Calculated properties

Task: estimate the rev-vdW-DF2 result for *SiH₃SiH₂SiH₂ decomposition to *SiH₂SiH₂ + *SiH₃ over the Ni/Si-terminated (010) facet of NiSi (lattice constants b < a < c).
Answer: breaking Si–Si bond length in the transition state 3.30 Å, magnitude of the TS imaginary frequency with the slab atoms held fixed 125 1/cm, net atomic Bader charges summed over the adsorbate in the transition state 0.15 e and zero-point vibrational energy correction to the forward reaction barrier -0.02 eV

Q: What does rev-vdW-DF2 give for Si₃H₈(ads) → SiH₃SiH₂(ads) + SiH₃(ads) on the Si-terminated (10-12) surface of NbSi₂ at a CH₃ precoverage of 7.8 nm⁻² (surface cell area 1.53 nm²) (remark: the saddle has no imaginary mode on a rigid slab; the surface itself rearranges; the layer rearranges into a higher form than its reference, and a lower one may exist; may include a further rebuilding of the surface; further bonds break past the saddle)?
A: The breaking Si–Si bond length in the transition state is 2.85 Å, the net atomic Bader charges summed over the adsorbate in the transition state is -0.55 e and the zero-point vibrational energy correction to the forward reaction barrier is -0.03 eV.